First-principles data

C1 (fluorite) AuAl2(110) with one N* adsorbate per cell, A = 153 Å² per surface cell; DFT (r2SCAN) (remark: not checked against measurements; the bare face reconstructs in this cell; includes a change of the whole surface's reconstruction); k∥-conserving fraction of electron reflection: 0.47; fraction of electrons undergoing interband reflection: 0.36
hcp Ru(11-20) roughened by a two-layer-high mound of about one monolayer of its own atoms, A = 80 Å² per surface cell; DFT (r2SCAN) (remark: not checked against measurements); k∥-conserving fraction of electron reflection: 0.36; fraction of electrons undergoing interband reflection: 0.57
pristine, atomically flat bcc W(100), A = 161 Å² per surface cell; DFT (r2SCAN) (remark: not checked against measurements; the bare face reconstructs in this cell); k∥-conserving fraction of electron reflection: 0.94; fraction of electrons undergoing interband reflection: 0.28
C11b MoSi2(110) with a flat, clean surface, A = 142 Å² per surface cell; DFT (r2SCAN) (remark: not checked against measurements); k∥-conserving fraction of electron reflection: 1; fraction of electrons undergoing interband reflection: 0.00
fcc Ir(100) surface covered by a thin IrO2 layer quenched from the melt, 43 atoms/nm² layer, averaged over 2 samples, 118 Å² surface cell; DFT (r2SCAN) (remark: not checked against measurements; a learned potential made the layer); k∥-conserving fraction of electron reflection: 0.20; fraction of electrons undergoing interband reflection: 0.49
(111) surface of Al3Li in the L1_2 structure after adsorption of one N atom per simulation cell, A = 111 Å² per surface cell; DFT (r2SCAN) (remark: not checked against measurements); k∥-conserving fraction of electron reflection: 0.58; fraction of electrons undergoing interband reflection: 0.37
molybdenum (211) surface (bcc) with one chemisorbed or physisorbed aluminum atom per cell, A = 146 Å² per surface cell; DFT (r2SCAN) (remark: not checked against measurements); k∥-conserving fraction of electron reflection: 0.66; fraction of electrons undergoing interband reflection: 0.29
fcc Rh(111) with one adsorbed Rh atom per cell, A = 100 Å² per surface cell; DFT (r2SCAN) (remark: not checked against measurements); k∥-conserving fraction of electron reflection: 0.64; fraction of electrons undergoing interband reflection: 0.41
Cl/θ-CuAl2(001) (Al termination, 1 adatom/cell), A = 144 Å² per surface cell; DFT (r2SCAN) (remark: not checked against measurements); k∥-conserving fraction of electron reflection: 0.91; fraction of electrons undergoing interband reflection: 0.18
annealed C adlayer on CsCl-type NiAl(110), randomly deposited, areal density 7.5 atoms/nm², ensemble average over 2 supercells, each 93 Å² in surface area; DFT (r2SCAN) (remark: not checked against measurements); k∥-conserving fraction of electron reflection: 0.21; fraction of electrons undergoing interband reflection: 0.14
MnP-type PdSi(010) roughened by a half-monolayer strip of its own atoms between two straight steps, inter-step distance around 12.3 Å, slab cross-section 137 Å²; DFT (r2SCAN) (remark: not checked against measurements); k∥-conserving fraction of electron reflection: 0.41; fraction of electrons undergoing interband reflection: 0.42
0.25 ML Al/fcc Al(111) with random lattice-site occupation, ensemble average over 2 supercells, each 111 Å² in surface area; DFT (r2SCAN) (remark: not checked against measurements); k∥-conserving fraction of electron reflection: 0.43; fraction of electrons undergoing interband reflection: 0.08